Relaxed structures from a DFT study of these cases:
- a Si vacancy with added H near the interface of Si4O5N2 on Si(001)
- a Si vacancy near the interface of Si4O5N2 on Si(001)

They can include metastable forms and reference structures, such as a clean host or a free molecule. Learned potentials proposed many of the starting structures, and made any amorphous part.

A periodic cell (H7N22O54Si153, charge +1), relaxed in r2SCAN:
236
Lattice="11.5491 0 0 0 11.5491 0 -0.5436 -0.5228 28.8671" pbc="T T T"
O 10.924 7.291 0.122
O 3.327 11.322 0.331
O 0.429 11.355 0.308
Si 9.313 3.826 0.541
Si 10.333 11.409 0.507
O 5.166 6.029 0.598
Si 4.968 11.254 0.633
Si 2.199 3.568 0.687
Si 4.596 7.542 0.66
Si 5.183 3.281 0.834
Si 9.495 7.45 0.993
Si 2.301 7.596 1.035
Si 1.874 11.357 1.137
Si 9.594 1.788 1.812
O 5.598 8.082 1.827
Si 5.498 5.236 2.039
Si 9.594 9.576 1.972
Si 5.511 1.46 2.146
Si 1.832 5.536 2.052
Si 9.429 5.508 2.205
Si 1.874 1.828 2.261
Si 5.576 9.669 2.291
Si 1.859 9.434 2.403
Si 7.618 1.725 3.273
Si 11.384 1.861 3.426
Si 7.437 5.598 3.406
Si 11.438 5.564 3.438
Si 7.657 9.656 3.404
Si 3.696 5.567 3.529
Si 11.379 9.46 3.533
Si 3.738 1.726 3.659
Si 3.74 9.577 3.76
Si 7.544 3.656 4.747
Si 7.548 7.605 4.707
Si 7.629 -0.06 4.837
Si 11.402 7.502 4.825
Si 11.407 11.454 4.805
Si 3.752 3.692 4.943
Si 11.422 3.709 4.872
Si 3.751 7.522 4.894
Si 3.7 11.454 5.09
Si 9.456 7.538 6.145
Si 9.525 -0.096 6.217
Si 5.703 3.683 6.248
Si 9.464 3.713 6.18
Si 1.784 7.542 6.2
Si 5.699 7.562 6.202
Si 1.716 -0.103 6.28
Si 5.721 -0.106 6.27
Si 1.792 3.694 6.255
Si 9.504 9.48 7.524
Si 1.778 1.798 7.641
Si 9.516 1.811 7.592
Si 1.8 5.642 7.597
Si 5.712 5.641 7.585
Si 9.478 5.644 7.558
Si 1.764 9.48 7.555
Si 5.687 9.482 7.583
Si 5.705 1.792 7.654
Si -0.138 5.656 8.948
Si 3.753 5.654 8.938
Si -0.135 9.49 8.926
Si 3.707 9.501 8.889
Si 7.618 9.483 8.941
Si -0.131 1.802 8.992
Si 3.734 1.781 8.957
Si 7.636 1.794 9.009
Si 7.607 5.654 8.981
Si -0.114 -0.152 10.328
Si 3.722 -0.158 10.295
Si 7.623 -0.165 10.34
Si -0.115 3.73 10.325
Si 3.745 3.713 10.3
Si 7.637 3.739 10.348
Si -0.106 7.602 10.312
Si 3.722 7.61 10.288
Si 7.623 7.587 10.341
Si 5.65 -0.167 11.641
Si 5.68 3.721 11.645
Si 5.652 7.664 11.636
Si 1.821 -0.169 11.699
Si 9.545 -0.173 11.734
Si 1.816 3.713 11.674
Si 9.559 3.751 11.733
Si 1.81 7.582 11.7
Si 9.562 7.618 11.715
Si 5.622 5.708 12.895
Si 1.796 1.778 13.038
Si 5.655 1.755 12.968
Si 9.483 1.783 13.041
Si 1.83 5.625 13.042
Si 9.681 5.711 13.067
Si 1.879 9.487 13.124
Si 5.695 9.544 13.108
Si 9.569 9.485 13.185
Si 7.607 5.825 14.091
Si -0.154 1.747 14.394
Si 7.531 1.742 14.38
Si 3.759 1.811 14.35
Si 3.767 5.733 14.358
Si 3.808 9.414 14.523
Si 7.615 9.627 14.537
Si 0.045 5.673 14.59
Si -0.006 9.402 14.557
Si 7.343 3.876 15.275
Si 3.8 -0.086 15.738
Si 3.745 3.766 15.69
Si 7.575 7.579 15.655
Si -0.197 -0.162 15.815
Si -0.291 3.609 15.825
Si 3.609 7.489 15.92
Si 7.643 0.003 16.052
Si 0.249 7.617 16.142
Si 9.046 3.871 16.758
Si 5.668 4.482 16.825
Si 9.579 7.154 16.823
Si 1.794 0.154 16.923
H 1.84 1.775 16.946
Si 1.779 3.445 16.94
Si 5.713 6.847 16.924
Si 5.591 0.005 17.277
N 9.251 5.458 17.37
Si 9.651 -0.06 17.503
O 0.931 8.092 17.736
O 8.313 2.792 17.827
O 5.335 10.141 18.142
N 5.634 1.36 18.438
O 6.056 3.974 18.378
O 2.008 3.668 18.542
O 6.165 6.987 18.518
N 9.71 7.593 18.526
O 9.432 10.2 18.48
O 10.191 1.093 18.577
Si 6.899 2.609 18.631
Si 9.558 5.955 18.941
Si 1.565 8.574 19.114
O 3.193 8.733 19.178
Si 1.804 0.022 19.271
O 10.987 5.299 19.409
Si 4.324 9.926 19.405
Si 9.31 8.921 19.473
N 3.506 -0.097 19.577
Si 4.526 1.303 19.798
N 1.029 10.069 19.834
N 1.001 1.499 19.916
Si 7.032 7.025 19.882
Si 1.923 2.997 20.03
N 7.722 8.618 20.04
Si 10.817 1.331 20.063
O 7.389 2.279 20.131
N 8.352 5.84 20.116
O 1.296 7.061 20.322
N 3.464 2.505 20.588
Si 0.265 5.527 20.749
O 5.252 9.575 20.689
O 7.434 -0.37 20.777
O 10.335 9.04 20.79
O 10.131 2.529 20.92
O 1.292 4.271 20.937
H 6.051 6.797 20.945
H 2.076 7.089 20.903
O 10.577 0.027 20.982
Si 6.858 9.685 21.038
Si -0.127 10.211 21.136
Si 7.014 1.133 21.239
N 5.332 1.12 21.354
Si 8.901 5.609 21.723
N 10.679 5.837 21.988
H 2.86 0.506 22.082
Si 3.853 1.582 22.092
O 8.547 4.123 22.245
Si 9.209 2.65 22.285
O 7.996 1.574 22.447
O 8.045 6.707 22.53
O 7.13 9.25 22.585
O 0.662 10.327 22.559
Si 7.15 7.798 23.315
O 5.584 7.345 23.378
O 10.134 2.474 23.585
O 3.926 2.034 23.651
Si 10.916 6.15 23.697
H 1.035 4.555 23.805
O 10.787 7.74 24.005
Si 1.028 10.863 24.093
H 7.027 4.372 24.344
N 0.826 5.437 24.26
O 3.207 8.078 24.318
O 2.519 -0.084 24.366
O 9.593 5.537 24.417
O 0.027 0.518 24.472
Si 4.676 7.491 24.711
Si 3.577 1.026 24.931
Si 10.51 1.642 24.923
N 7.8 7.753 24.898
N 0.864 9.469 25.065
N 7.066 4.961 25.164
Si 8.344 6.089 25.309
Si 10.889 8.743 25.297
O 4.922 0.271 25.415
O 4.556 6.025 25.423
O 9.775 9.901 25.402
Si 2.174 8.489 25.524
O 9.248 0.908 25.618
N 5.355 8.627 25.811
Si 1.323 5.522 25.935
O -0.431 2.721 25.953
Si 7.039 8.837 26.029
N 7.274 10.557 26.023
O 3.021 1.93 26.147
Si 5.707 5.142 26.191
O 1.777 7.053 26.164
Si 8.909 11 26.249
O 2.445 4.436 26.362
O 2.929 9.36 26.645
Si 5.935 -0.075 26.658
O 10.876 7.881 26.655
N 5.08 3.665 26.801
N 8.852 6.157 26.922
Si 3.386 3.278 27.02
N -0.021 5.223 26.973
Si 4.431 9.108 27.171
O 6.494 1.304 27.302
Si -0.393 3.577 27.328
O 6.287 6.034 27.426
Si 10.448 6.492 27.392
O 7.444 8.38 27.54
O 9.255 10.974 27.834
Si 6.064 2.749 27.944
N 5.089 10.543 27.871
Si 7.623 6.797 27.95
O 9.821 3.52 28.195
O 4.369 7.893 28.215
O 0.69 2.843 28.26
O 7.396 3.457 28.525
H 1.228 7.304 28.546
N 3.177 2.992 28.734

A periodic cell (H7N22O54Si153, net moment 1 μB), relaxed in r2SCAN:
236
Lattice="11.5491 0 0 0 11.5491 0 -0.5436 -0.5228 28.8671" pbc="T T T"
O 10.922 7.301 0.157
O 0.409 11.347 0.296
O 3.318 11.322 0.324
Si 10.314 11.42 0.494
Si 2.208 3.558 0.644
Si 9.31 3.848 0.577
O 5.167 6.025 0.59
Si 4.96 11.252 0.627
Si 4.586 7.534 0.651
Si 5.213 3.287 0.823
Si 9.478 7.447 1
Si 2.285 7.585 1.012
Si 1.859 11.348 1.118
Si 9.573 1.787 1.81
O 5.567 8.071 1.837
Si 5.484 5.236 2.036
Si 1.801 5.521 2.014
Si 9.563 9.579 1.956
Si 5.499 1.459 2.132
Si 1.849 1.825 2.226
Si 9.383 5.519 2.232
Si 5.546 9.661 2.288
Si 1.83 9.42 2.377
Si 7.596 1.716 3.263
Si 11.366 1.853 3.41
Si 7.398 5.603 3.421
Si 11.414 5.553 3.423
Si 7.629 9.648 3.39
Si 3.657 5.554 3.5
Si 11.349 9.449 3.51
Si 3.708 1.719 3.627
Si 3.7 9.56 3.74
Si 7.508 3.644 4.734
Si 7.509 7.605 4.707
Si 7.595 -0.072 4.82
Si 11.367 7.49 4.808
Si 11.375 11.44 4.784
Si 3.71 3.681 4.912
Si 11.39 3.698 4.857
Si 3.708 7.504 4.87
Si 3.654 11.442 5.052
Si 9.421 7.52 6.133
Si 1.757 3.675 6.235
Si 5.654 3.665 6.215
Si 9.427 3.694 6.162
Si 1.746 7.524 6.184
Si 5.649 7.545 6.183
Si 5.671 11.416 6.226
Si 9.489 11.432 6.196
Si 1.68 11.426 6.255
Si 9.431 5.621 7.543
Si 1.722 9.463 7.535
Si 9.459 9.461 7.509
Si 1.736 1.774 7.613
Si 5.64 1.761 7.594
Si 9.467 1.787 7.569
Si 1.756 5.62 7.579
Si 5.661 5.617 7.555
Si 5.63 9.466 7.552
Si 3.693 1.745 8.921
Si 7.552 1.756 8.944
Si 3.709 5.625 8.918
Si 11.367 5.624 8.929
Si 3.662 9.479 8.872
Si 7.553 9.458 8.908
Si 11.371 9.468 8.904
Si 11.376 1.771 8.959
Si 7.546 5.62 8.954
Si -0.161 -0.175 10.305
Si 3.677 -0.181 10.276
Si 7.543 -0.181 10.292
Si -0.163 3.687 10.296
Si 3.701 3.668 10.263
Si 7.537 3.678 10.287
Si -0.158 7.574 10.283
Si 3.673 7.583 10.264
Si 7.544 7.56 10.304
Si 5.596 -0.193 11.636
Si 9.457 3.648 11.632
Si 1.784 3.654 11.633
Si 5.61 3.686 11.639
Si 5.587 7.635 11.634
Si 1.78 -0.199 11.677
Si 9.462 -0.186 11.663
Si 1.762 7.546 11.67
Si 9.485 7.587 11.65
Si 9.516 5.605 12.891
Si 5.518 5.676 12.898
Si 1.763 1.735 13.033
Si 5.605 1.724 12.977
Si 9.433 1.73 13.022
Si 1.776 5.568 12.979
Si 1.83 9.454 13.093
Si 5.628 9.518 13.113
Si 9.468 9.485 13.085
Si 7.526 5.788 14.054
Si -0.155 5.475 14.312
Si -0.191 1.658 14.382
Si 7.492 1.718 14.382
Si 3.716 1.762 14.377
Si 3.662 5.706 14.383
Si -0.128 9.366 14.409
Si 3.741 9.396 14.543
Si 7.57 9.608 14.52
Si 7.328 3.86 15.277
Si -0.003 7.371 15.62
Si 7.556 7.544 15.62
Si 3.708 3.73 15.703
Si -0.19 -0.26 15.8
Si 3.759 -0.122 15.803
Si 11.216 3.546 15.772
Si 3.614 7.475 15.962
Si 7.629 -0.018 16.057
Si 9.047 3.866 16.754
Si 5.65 4.469 16.821
Si 9.555 7.105 16.77
Si 1.737 3.392 16.94
Si 5.739 6.836 16.932
Si 1.754 0.064 17.028
H 1.745 1.713 16.971
Si 5.589 -0.027 17.321
N 9.296 5.434 17.391
Si 9.684 -0.036 17.482
H 1.778 7.889 17.472
O 8.315 2.765 17.795
O 1.228 8.395 18.112
O 5.361 10.134 18.226
N 5.656 1.364 18.439
O 6.064 3.973 18.367
N 9.758 7.634 18.434
O 10.264 1.127 18.531
O 1.982 3.652 18.526
O 6.258 6.991 18.5
O 9.472 10.246 18.473
Si 6.912 2.612 18.621
Si 9.672 6.001 18.936
Si 1.843 0.006 19.418
O 11.092 5.404 19.44
Si 9.381 8.943 19.431
N 3.561 -0.066 19.618
Si 1.751 8.512 19.637
O 3.379 8.712 19.573
Si 4.416 9.961 19.56
Si 4.554 1.345 19.807
Si 7.116 7.07 19.875
Si 10.852 1.36 20.045
N 1.037 1.529 19.97
N 7.79 8.671 20.021
O 7.417 2.325 20.122
Si 1.933 3.062 20.058
N 8.458 5.918 20.117
N 1.18 10.103 20.144
O 1.3 7.157 20.512
N 3.492 2.549 20.592
O 7.557 -0.294 20.818
Si 0.43 5.746 20.753
O 10.364 9.076 20.774
O 5.4 9.723 20.821
O 10.566 0.058 20.949
O 10.145 2.557 20.885
O 1.356 4.362 20.928
H 6.129 6.847 20.933
Si 7.007 9.751 21.075
Si -0.141 10.259 21.227
Si 7.061 1.194 21.25
N 5.378 1.179 21.358
Si 9.016 5.666 21.719
N 10.761 5.906 22.003
H 2.908 0.543 22.098
Si 3.892 1.629 22.093
O 8.638 4.182 22.245
Si 9.264 2.698 22.269
O 8.013 1.67 22.465
O 8.109 6.72 22.549
O 7.311 9.288 22.611
O 0.474 10.423 22.726
Si 7.235 7.831 23.319
O 5.649 7.435 23.369
O 10.204 2.449 23.551
O 3.962 2.062 23.662
H 1.29 4.77 23.715
Si 10.975 6.188 23.699
O 10.819 7.772 24.057
Si 1.004 10.921 24.202
H 7.083 4.401 24.319
N 0.871 5.482 24.3
O 3.236 8.104 24.339
O 2.522 -0.051 24.372
O 9.664 5.561 24.444
O 0.08 0.595 24.7
Si 4.716 7.521 24.689
Si 3.591 1.049 24.927
N 7.847 7.761 24.919
Si 10.484 1.695 24.953
N 0.89 9.503 25.145
N 7.123 4.963 25.158
Si 8.399 6.098 25.31
Si 10.915 8.772 25.338
O 4.922 0.274 25.426
O 4.61 6.033 25.369
O 9.8 9.936 25.421
Si 2.209 8.517 25.549
O 9.198 0.939 25.586
N 5.389 8.625 25.824
O 10.96 2.828 25.987
Si 1.36 5.562 25.958
Si 7.071 8.839 26.037
N 7.281 10.56 26.024
O 3.039 1.96 26.143
Si 5.747 5.152 26.159
O 1.822 7.09 26.217
Si 8.907 11.032 26.235
O 2.489 4.481 26.384
Si 5.942 -0.076 26.658
O 10.883 7.927 26.712
O 2.974 9.392 26.66
N 5.111 3.68 26.788
N 8.882 6.16 26.936
Si 3.415 3.301 27.013
N 0.02 5.274 27.007
Si 4.468 9.107 27.177
O 6.5 1.304 27.3
Si -0.386 3.64 27.359
O 6.305 6.039 27.41
Si 10.469 6.524 27.42
O 7.468 8.386 27.553
O 9.243 11.029 27.826
Si 6.096 2.762 27.923
Si 7.638 6.798 27.944
N 5.115 10.542 27.886
O 0.745 2.838 28.179
O 4.387 7.89 28.221
O 9.926 3.633 28.366
O 7.46 3.447 28.46
H 1.222 7.309 28.524
N 3.207 2.996 28.728

A periodic cell (H7N22O54Si153, net moment 1 μB), relaxed in r2SCAN:
236
Lattice="11.5491 0 0 0 11.5491 0 -0.5436 -0.5228 28.8671" pbc="T T T"
O 10.928 7.282 0.122
O 3.328 11.324 0.332
O 0.426 11.354 0.311
Si 10.33 11.411 0.509
Si 9.32 3.834 0.555
O 5.177 6.03 0.603
Si 4.971 11.252 0.632
Si 2.209 3.571 0.669
Si 4.601 7.542 0.662
Si 5.199 3.289 0.83
Si 9.496 7.445 0.984
Si 2.303 7.598 1.033
Si 1.874 11.358 1.136
Si 9.592 1.789 1.816
O 5.589 8.082 1.841
Si 5.5 5.238 2.047
Si 1.828 5.535 2.044
Si 9.589 9.572 1.969
Si 5.511 1.464 2.141
Si 9.417 5.515 2.216
Si 1.872 1.835 2.251
Si 5.569 9.671 2.298
Si 1.857 9.435 2.403
Si 7.614 1.728 3.274
Si 11.385 1.865 3.425
Si 7.43 5.604 3.419
Si 11.434 5.566 3.438
Si 7.653 9.657 3.405
Si 3.689 5.566 3.529
Si 11.374 9.462 3.532
Si 3.733 1.73 3.653
Si 3.732 9.579 3.766
Si 7.538 7.611 4.717
Si 7.622 -0.057 4.838
Si 7.536 3.657 4.753
Si 11.394 7.504 4.828
Si 11.401 11.458 4.804
Si 3.744 3.692 4.945
Si 11.416 3.711 4.874
Si 3.742 7.522 4.897
Si 3.691 -0.088 5.089
Si 9.517 -0.091 6.218
Si 9.457 3.713 6.183
Si 1.775 7.544 6.207
Si 9.448 7.541 6.152
Si 5.686 7.564 6.21
Si 1.707 -0.098 6.283
Si 5.711 -0.102 6.269
Si 1.784 3.695 6.26
Si 5.693 3.682 6.253
Si 9.492 9.487 7.528
Si 1.766 1.799 7.649
Si 9.503 1.812 7.599
Si 1.788 5.642 7.603
Si 5.699 5.64 7.59
Si 9.466 5.644 7.562
Si 1.751 9.485 7.559
Si 5.671 9.488 7.587
Si 5.693 1.79 7.66
Si 3.741 5.652 8.946
Si -0.149 9.495 8.93
Si 3.693 9.508 8.896
Si 7.601 9.493 8.943
Si -0.146 1.802 8.999
Si 3.724 1.78 8.966
Si 7.622 1.792 9.019
Si -0.151 5.654 8.954
Si 7.594 5.651 8.986
Si -0.131 -0.15 10.339
Si 3.703 -0.156 10.311
Si -0.133 3.728 10.334
Si 3.728 3.711 10.312
Si -0.122 7.604 10.311
Si 3.706 7.613 10.289
Si 7.609 7.593 10.332
Si 7.607 -0.164 10.359
Si 7.615 3.736 10.357
Si 5.642 7.677 11.629
Si 1.799 -0.163 11.714
Si 5.63 -0.151 11.661
Si 1.797 3.699 11.683
Si 5.661 3.724 11.664
Si 9.536 3.738 11.739
Si 1.793 7.581 11.699
Si 9.541 7.619 11.708
Si 9.531 -0.178 11.754
Si 5.606 5.731 12.892
Si 5.609 1.767 13.006
Si 1.802 5.621 13.031
Si 1.765 1.774 13.069
Si 9.471 1.778 13.062
Si 9.658 5.71 13.052
Si 1.853 9.483 13.125
Si 5.683 9.545 13.114
Si 9.572 9.465 13.2
Si 7.59 5.827 14.094
Si 3.747 5.73 14.339
Si -0.182 1.718 14.438
Si 7.509 1.743 14.388
Si 3.713 1.818 14.403
Si 3.787 9.44 14.516
Si 7.609 9.631 14.54
Si 0.004 5.636 14.57
Si -0.009 9.353 14.589
Si 7.311 3.88 15.281
Si 3.642 3.805 15.707
Si 7.542 7.586 15.668
Si -0.182 -0.208 15.825
Si 3.752 -0.096 15.766
Si -0.28 3.595 15.85
Si 3.534 7.505 15.882
Si 7.63 0 16.064
Si 0.416 7.549 16.16
Si 9.039 3.863 16.737
Si 9.62 7.102 16.723
Si 5.605 4.466 16.802
Si 5.655 6.83 16.932
Si 1.769 0.211 16.976
H 1.788 1.712 16.981
Si 1.709 4.115 17.025
Si 5.565 -0.018 17.274
N 9.229 5.471 17.37
Si 9.663 -0.074 17.493
O 8.294 2.797 17.816
O 0.891 8.083 17.826
O 5.327 10.114 18.137
N 5.618 1.339 18.433
O 6.022 3.961 18.352
O 2.069 3.592 18.54
O 6.145 6.949 18.519
H 10.895 7.794 18.459
O 9.446 10.165 18.467
O 10.182 1.068 18.579
Si 6.871 2.599 18.61
N 9.877 7.601 18.561
Si 9.601 5.885 18.941
O 3.207 8.683 19.18
Si 1.789 -0.043 19.292
Si 1.584 8.409 19.29
O 10.999 5.244 19.417
Si 4.304 9.885 19.397
Si 9.295 8.956 19.523
N 3.502 -0.135 19.586
Si 4.505 1.272 19.795
N 1.006 1.471 19.949
Si 7.016 6.989 19.876
N 1.054 9.997 19.91
Si 1.919 2.996 20.036
N 7.71 8.591 19.99
Si 10.833 1.31 20.061
O 7.369 2.281 20.112
N 8.383 5.865 20.093
O 1.186 7.087 20.268
N 3.461 2.475 20.606
Si 0.382 5.666 20.686
O 5.26 9.549 20.676
O 7.446 11.166 20.744
O 10.293 9.052 20.834
O 10.124 2.505 20.902
O 1.315 4.308 20.907
O 10.573 0.003 20.976
H 6.058 6.762 20.955
Si 6.854 9.677 21.003
Si 7.011 1.124 21.214
Si -0.114 10.198 21.165
N 5.335 1.084 21.349
Si 8.971 5.625 21.707
N 10.726 5.88 21.954
H 2.88 0.468 22.108
Si 3.858 1.558 22.089
O 8.585 4.138 22.214
Si 9.214 2.648 22.26
O 7.988 1.581 22.422
O 8.068 6.701 22.51
O 7.164 9.237 22.543
O 0.622 10.342 22.613
Si 7.175 7.795 23.292
O 5.605 7.358 23.371
O 10.123 2.452 23.573
O 3.941 2.021 23.651
H 1.257 4.75 23.679
Si 10.95 6.173 23.657
O 10.791 7.758 24.012
Si 1.025 10.872 24.127
H 7.044 4.391 24.314
N 0.845 5.466 24.263
O 3.219 8.082 24.334
O 2.522 -0.084 24.389
O 9.628 5.552 24.395
O 0.041 0.534 24.535
Si 4.69 7.493 24.699
Si 3.587 1.025 24.93
Si 10.496 1.652 24.924
N 7.82 7.756 24.88
N 7.096 4.96 25.147
N 0.876 9.475 25.099
Si 8.376 6.091 25.283
Si 10.901 8.747 25.304
O 4.927 0.264 25.424
O 4.581 6.02 25.403
O 9.786 9.905 25.415
Si 2.189 8.492 25.54
O 9.234 0.912 25.619
N 5.372 8.618 25.811
Si 1.341 5.532 25.927
O -0.483 2.745 25.959
Si 7.055 8.832 26.015
N 7.28 10.554 26.022
O 3.039 1.935 26.149
Si 5.732 5.139 26.171
O 1.804 7.058 26.197
Si 8.912 11.003 26.25
O 2.467 4.447 26.356
Si 5.943 -0.081 26.66
O 10.887 7.89 26.669
O 2.95 9.362 26.659
N 5.101 3.666 26.792
N 8.87 6.153 26.905
Si 3.403 3.286 27.011
N -0.002 5.234 26.968
Si 4.453 9.101 27.172
O 6.5 1.298 27.308
Si -0.384 3.594 27.328
O 6.304 6.026 27.416
Si 10.462 6.495 27.387
O 7.465 8.374 27.526
O 9.251 10.983 27.839
Si 6.081 2.751 27.936
Si 7.64 6.791 27.931
N 5.105 10.536 27.879
O 0.719 2.842 28.227
O 4.393 7.887 28.221
O 9.868 3.565 28.257
O 7.427 3.448 28.5
H 1.229 7.313 28.547
N 3.195 3.002 28.73

A periodic cell (H7N22O54Si153, net moment 1 μB), relaxed in r2SCAN:
236
Lattice="11.5491 0 0 0 11.5491 0 -0.5436 -0.5228 28.8671" pbc="T T T"
O 10.94 7.281 0.123
O 3.338 11.33 0.348
O 0.438 11.36 0.327
Si 10.341 11.409 0.524
Si 9.331 3.83 0.551
O 5.183 6.035 0.616
Si 4.981 11.256 0.641
Si 2.217 3.578 0.689
Si 4.611 7.548 0.675
Si 5.201 3.29 0.84
Si 9.511 7.447 0.988
Si 2.314 7.605 1.046
Si 1.886 11.365 1.151
Si 9.606 1.792 1.826
O 5.599 8.085 1.856
Si 9.606 9.571 1.982
Si 5.511 5.24 2.054
Si 1.844 5.544 2.06
Si 5.522 1.467 2.153
Si 9.438 5.514 2.215
Si 1.886 1.84 2.268
Si 5.584 9.676 2.307
Si 1.872 9.441 2.417
Si 7.627 1.734 3.284
Si 11.398 1.871 3.436
Si 7.449 5.607 3.421
Si 11.448 5.572 3.447
Si 7.668 9.662 3.415
Si 3.706 5.575 3.541
Si 11.39 9.466 3.544
Si 3.749 1.736 3.668
Si 3.749 9.588 3.777
Si 7.555 7.614 4.723
Si 7.638 -0.05 4.849
Si 11.418 -0.085 4.814
Si 7.553 3.665 4.762
Si 11.411 7.509 4.837
Si 11.432 3.719 4.883
Si 3.759 7.53 4.908
Si 3.76 3.701 4.956
Si 3.708 -0.081 5.103
Si 9.536 -0.083 6.226
Si 9.475 3.723 6.192
Si 9.466 7.549 6.16
Si 1.792 7.551 6.215
Si 5.705 7.573 6.219
Si 1.723 -0.091 6.293
Si 5.729 -0.091 6.285
Si 1.799 3.704 6.269
Si 5.709 3.693 6.263
Si 9.513 9.495 7.535
Si 9.527 1.821 7.605
Si 1.805 5.651 7.613
Si 5.716 5.652 7.601
Si 9.486 5.654 7.571
Si 1.768 9.491 7.568
Si 5.69 9.496 7.598
Si 1.784 1.809 7.656
Si 5.71 1.806 7.675
Si -0.129 9.505 8.941
Si 3.708 9.516 8.905
Si 7.624 9.504 8.95
Si -0.123 1.815 9.011
Si 3.734 1.795 8.979
Si 7.648 1.809 9.023
Si -0.133 5.666 8.966
Si 3.756 5.663 8.957
Si 7.614 5.664 8.992
Si -0.11 -0.139 10.348
Si 3.713 -0.146 10.318
Si -0.109 3.742 10.347
Si 3.739 3.727 10.327
Si -0.105 7.616 10.326
Si 3.722 7.623 10.301
Si 7.635 7.605 10.34
Si 7.628 -0.146 10.356
Si 7.651 3.752 10.364
Si 5.648 -0.134 11.649
Si 5.689 3.719 11.65
Si 5.666 7.685 11.629
Si 1.814 -0.144 11.733
Si 1.811 3.731 11.714
Si 1.81 7.597 11.716
Si 9.562 7.63 11.727
Si 9.547 -0.152 11.752
Si 9.568 3.763 11.759
Si 5.665 5.722 12.866
Si 5.631 1.773 13.004
Si 1.778 1.798 13.085
Si 9.487 1.796 13.069
Si 1.82 5.659 13.079
Si 9.712 5.732 13.087
Si 1.856 9.494 13.146
Si 5.713 9.566 13.095
Si 9.568 9.496 13.194
Si 7.63 5.804 14.094
Si 3.815 5.702 14.304
Si 7.524 1.727 14.391
Si 3.736 1.843 14.402
Si -0.172 1.761 14.45
Si 3.821 9.52 14.492
Si 7.614 9.65 14.546
Si -0.032 9.434 14.591
Si 0.044 5.687 14.665
Si 7.343 3.856 15.282
Si 7.591 7.583 15.625
Si 3.681 3.821 15.718
Si -0.196 -0.151 15.847
Si 3.762 -0.053 15.781
Si 3.935 7.537 15.78
Si -0.27 3.616 15.891
Si 7.629 -0.001 16.086
Si 0.094 7.671 16.211
H 2.72 7.392 16.607
Si 9.038 3.852 16.774
Si 5.655 4.45 16.814
Si 9.489 7.132 16.875
Si 1.77 0.241 16.974
H 1.804 1.741 16.967
Si 1.739 4.096 17.034
Si 5.847 6.796 16.954
Si 5.56 -0.021 17.3
N 9.177 5.447 17.393
Si 9.648 -0.083 17.531
O 0.921 8.098 17.659
O 8.28 2.764 17.826
O 5.288 10.101 18.127
O 6.023 3.941 18.365
N 5.611 1.323 18.464
O 2.104 3.575 18.541
O 6.2 6.959 18.546
O 9.417 10.158 18.48
O 10.164 1.064 18.608
Si 6.868 2.58 18.642
N 9.69 7.561 18.561
Si 9.544 5.91 18.97
O 3.142 8.689 19.118
Si 1.5 8.405 19.185
Si 1.767 -0.04 19.284
O 10.93 5.203 19.421
Si 4.262 9.865 19.392
Si 9.3 8.9 19.508
N 3.477 -0.143 19.597
Si 4.487 1.257 19.822
N 1.001 9.996 19.84
N 0.988 1.474 19.949
Si 7.04 7.003 19.932
Si 1.907 2.997 20.041
Si 10.817 1.302 20.092
O 7.354 2.278 20.147
N 8.34 5.818 20.148
N 7.707 8.604 20.059
O 1.13 7.079 20.161
N 3.444 2.472 20.622
Si 0.34 5.667 20.645
O 5.227 9.539 20.666
O 10.292 9.027 20.834
O 7.411 11.17 20.781
O 10.102 2.491 20.935
O 1.298 4.321 20.88
O 10.573 -0.008 21.002
H 6.035 6.784 20.973
Si 6.823 9.677 21.033
Si -0.126 10.172 21.146
Si 6.989 1.123 21.252
N 5.31 1.082 21.378
Si 8.957 5.61 21.737
N 10.719 5.877 21.955
H 2.848 0.481 22.126
Si 3.834 1.564 22.109
Si 9.2 2.639 22.297
O 8.581 4.131 22.277
O 7.966 1.58 22.461
O 8.07 6.704 22.544
O 7.103 9.246 22.587
O 0.656 10.314 22.582
Si 7.163 7.794 23.311
O 5.601 7.326 23.396
O 10.119 2.44 23.6
O 3.922 2.026 23.671
H 1.318 4.824 23.652
Si 10.951 6.175 23.654
O 10.78 7.763 24.002
Si 1.036 10.848 24.102
H 7.043 4.396 24.326
N 0.846 5.472 24.269
O 3.22 8.071 24.349
O 2.526 -0.098 24.398
O 9.64 5.556 24.416
O 0.038 0.503 24.506
Si 4.689 7.484 24.72
Si 3.583 1.017 24.944
Si 10.517 1.629 24.933
N 7.816 7.757 24.899
N 0.879 9.461 25.091
N 7.098 4.961 25.162
Si 8.379 6.094 25.292
Si 10.902 8.739 25.3
O 4.932 0.266 25.432
O 4.577 6.017 25.436
O 9.788 9.897 25.431
O 9.258 0.904 25.649
Si 2.187 8.482 25.552
N 5.371 8.621 25.823
Si 1.343 5.526 25.931
O -0.43 2.708 25.969
Si 7.055 8.833 26.03
N 7.286 10.554 26.038
O 3.041 1.92 26.173
Si 5.737 5.138 26.189
O 1.814 7.048 26.219
Si 8.92 10.995 26.267
O 2.465 4.435 26.362
Si 5.948 -0.079 26.667
O 10.897 7.875 26.661
O 2.945 9.358 26.672
N 5.103 3.662 26.805
N 8.871 6.153 26.917
Si 3.405 3.28 27.02
N -0.003 5.22 26.968
Si 4.45 9.105 27.18
O 6.508 1.298 27.32
Si -0.376 3.578 27.327
O 6.308 6.02 27.438
Si 10.466 6.486 27.387
O 7.461 8.374 27.542
Si 6.082 2.749 27.948
Si 7.644 6.792 27.942
N 5.105 10.542 27.886
O 9.255 10.969 27.859
O 9.85 3.535 28.222
O 4.401 7.897 28.237
O 0.709 2.848 28.264
O 7.418 3.451 28.53
H 1.236 7.319 28.561
N 3.197 3.005 28.742
